Calculated properties

the oxidative reaction of the HO2⁻ ion with the Ge–Ge linkage of Ge(OH)2F–GeH3 (a molecular model of germanium) in aqueous medium (3 further explicit waters, etchant at 1 mol/L, multistep oxidation) was studied in r2SCAN-D4/SMD//B3LYP-D4 (remark: this method missed its lab check; the change with temperature is unreliable; ωB97M-V's barriers for Ge and SiGe are far above those from measured etch rates), where its log₁₀(k_TST/s⁻¹) per bond (80 °C, [etchant] = 1 M) equals 8.4.